First-principles data

[PBE+D3(BJ)] corundum-type indium oxide, (0001) slab, film thickness 9.7 Å (remark: doubtful: it includes the strain energy of another functional's geometry): surface formation energy = 1.38 J/m²
[r2SCAN] ordered PbTe0.25S0.75 (#221): volume per atom = 29.0 A^3/atom
[PBEsol] Ga2CO (#160), (11-20) slab, film thickness 6.6 Å: E_vac − E_CBM = 5.08 eV
[r2SCAN] TiTaSi4 (#38), neutral Si monovacancy (V(Si)) (site 3 of 4), cell size N_atoms = 30: density of states within about 0.4 eV of the Fermi energy = 0.297 states/eV per atom